DFT results

Calculations on Hf₂PdCu (space group P4/mmm, no. 123) with r2SCAN+rVV10+SOC yield a density of states within about 0.4 eV of the Fermi energy of 0.857 states/eV per atom. With N12, we obtain for ordered Hg₀.₅Zn₀.₅S₀.₅Se₀.₅ (space group Pm, no. 6) a calculated widest band gap in the vicinity of the Fermi level of 0.220 eV and a calculated E_gap (HOMO-LUMO) of 0.220 eV. Calculations on Ta₃W₃Mo(112̄0) surface (space group R3m, no. 160) (6.8 Å thick film) with r2SCAN yield an average nearest-neighbor distance ⟨dNN⟩ of 2.723 Å, a vertical distance between the film's topmost and bottommost nuclei of 4.620 Å and a min. internuclear distance of 2.692 Å. Calculations on Ru₆Pt(101̄1) surface (space group R3̄m, no. 166) (9.3 Å thick film) with r2SCAN yield an average nearest-neighbor distance ⟨dNN⟩ of 2.582 Å, a vertical distance between the film's topmost and bottommost nuclei of 8.583 Å and a min. internuclear distance of 2.542 Å. With r2SCAN, we obtain for a substitutional P impurity at the Te site (PTe) (next to 3 Cd and 1 Hg) in Cd₂HgTe₃ (space group P3m1, no. 156) (1 of 12 replaced) a calculated widest band gap in the vicinity of the Fermi level of 0.520 eV and a calculated E_gap (HOMO-LUMO) of 0.000 eV. With r2SCAN, we obtain for HfTa₃ (space group P4/mmm, no. 123) a density of states within about 0.4 eV of the Fermi energy of 1.415 states/eV per atom, a polycrystalline shear modulus in the Voigt-Reuss-Hill approximation of 51.55 GPa, a Young's modulus (Voigt–Reuss–Hill average) of 140.5 GPa, an alloy formation energy referenced to the Im3̄m phases of tantalum and hafnium of 71.49 meV atom⁻¹, a VRH Poisson's ratio of 0.363 and a longitudinal acoustic velocity (polycrystalline average) of 3.891 km s⁻¹. Calculations on Au₇Al₃ (space group P6₃mc, no. 186) with r2SCAN yield a density of states within about 0.4 eV of the Fermi energy of 0.266 states/eV per atom. Calculations on a substitutional Sc impurity at the Ti site (Sc_Ti) in TiV₅ (space group C2/m, no. 12) (1 of 4 replaced) with PBEsol yield a substitutional energy of 0.86 eV. With PET-MAD-S 1.6 (machine-learned potential), we obtain for BeHg2ZnSeTe3 (space group Pm) a polycrystalline shear modulus in the Voigt-Reuss-Hill approximation of 20.03 GPa, a Young's modulus (Voigt–Reuss–Hill average) of 52.46 GPa, a highest phonon frequency at q = 0 for the cell used in the calculation of 473.8 cm^-1, a ΔE_mix vs. Pmm2 Hg₃ZnSeTe₃ and Pmm2 Be₃ZnSeTe₃ of 7.716 meV atom⁻¹, a VRH Poisson's ratio of 0.309 and a longitudinal acoustic velocity (polycrystalline average) of 3.267 km s⁻¹. Calculations on CaCdI₄ (space group C2/m, no. 12) with N12-SX yield a calculated widest band gap in the vicinity of the Fermi level of 3.253 eV and a calculated E_gap (HOMO-LUMO) of 3.253 eV. Calculations on Sc₂TiZn₆ (space group P6/mmm, no. 191) with PBEsol yield a polycrystalline shear wave velocity of 3.261 km s⁻¹ and a Debye temperature from elastic wave velocities of 427.4 K. Calculations on the (110) surface of HfZrMoZn (space group P4mm) (11.9 Å film) with WC yield a density of states within about 0.2 eV of the Fermi energy of 1.030 states/eV per atom. Calculations on a neutral Mg-on-Pd antisite (MgPd) (next to 8 Pd and 4 Sc) in MgScPd₆ (space group P4/mmm, no. 123) (simulation box of 32 atoms) with PBEsol yield a density of states within about 0.4 eV of the Fermi energy of 0.722 states/eV per atom. Calculations on Hf₂PtSi₂ (space group P4/mbm, no. 127) with LDA yield a density of states within about 0.2 eV of the Fermi energy of 0.413 states/eV per atom. With HSE06, we obtain for a thin film exposing the (112̄0) face of LaFe₂Si (≈8-Å-thick layer, indices in the ordered crystal's lattice basis) a calculated energy gap of 0.00 eV. With rev-vdW-DF2, we obtain for La₂Rh₃Ge(101̄0) surface (space group P6₃/mmc, no. 194) (14.6 Å thick film) a density of states within about 0.2 eV of the Fermi energy of 0.664 states/eV per atom. Calculations on neutral O at an interstitial site (Oᵢ) in HfCo₆As₄ (space group P6̄m2, no. 187) (simulation box of 33 atoms) with PBEsol yield a max. displacement of host atoms of 0.659 Å. With r2SCAN, we obtain for CsHgFCl₂(010) surface (space group P2₁/m, no. 11) (11.2 Å thick film) an E_vac − E_VBM of 6.50 eV. With LDA, we obtain for a substitutional Ni impurity at the Al site (NiAl) (next to 6 Al and 6 Zn) in Zn₂Al₃ (space group P3̄m1, no. 164) (1 of 21 replaced) a density of states within about 0.4 eV of the Fermi energy of 0.400 states/eV per atom. With LDA, we obtain for the (110) surface of Y5Bi4Se (space group I4/m) (6.9 Å film) a density of states within about 0.2 eV of the Fermi energy of 0.423 states/eV per atom. With HSE06, we obtain for a substitutional Se impurity at the Cl site (SeCl) in Rb₂PdF₂Cl₂ (space group Cmmm, no. 65) (1 of 8 replaced) a calculated widest band gap in the vicinity of the Fermi level of 1.623 eV, a calculated E_gap (HOMO-LUMO) of 1.623 eV, a total spin moment ms of the cell of 1 μ_B and a largest atomic spin magnetic moment of 0.484 μ_B. Calculations on a substitutional Si impurity at the Al site (SiAl) (site 2 of 3) in MnAl₆ (space group Cmcm, no. 63) (4.17% Si substitution) with LDA yield a density of states within about 0.4 eV of the Fermi energy of 0.329 states/eV per atom. Calculations on a substitutional Nb impurity at the Si site (NbSi) (6-fold site) in gamma-silicon nitride (16.7% Nb substitution) with r2SCAN yield a total spin moment ms of the cell of 1 μ_B and a largest atomic spin magnetic moment of 0.523 μ_B. With r2SCAN, we obtain for La₃Ru₂Zn₉ (space group C2/m, no. 12) a length of lattice vector a of 13.12 Å, a cell parameter along the b axis of 9.630 Å and a c of 4.433 Å.